{"formula": "lanthanum zirconium bismuth oxide LaZrBiO6", "sg": "P312", "xc": "r²SCAN+D3(BJ)-ATM", "theoretical Eg^dir [eV]": 2.535}
{"formula": "hexagonal-diamond Ge", "case": "shear strain of +3% between the [0001] and [11-20] directions", "xc": "HSE06", "theoretical Eg^dir [eV]": 0.266}